Compound  System  Theory  Remark  Stable charge across the gap of amorphous InGaZn4O7 [e]
interstitial-type H defect near the boundary of non-crystalline HfO2 on non-crystalline InGaZn4O7  amorphous HfO2 layer, 1.1 Å away from interface 1, bonded to 1 oxygen when the charge is +1, and to 1 hafnium and 1 zinc when it is -1  DFT-HSE06  one site in one model; shallow levels aren't counted  1
V_O near the a-Al2O3/a-InGaZn4O7 interface  d = 0.7 Å from interface 1 into a-Al2O3, first shell 2 Al / 1 Zn  HISS  one site in one model; shallow levels aren't counted; includes a wider rearrangement of the stack; a lower structure may be missing  2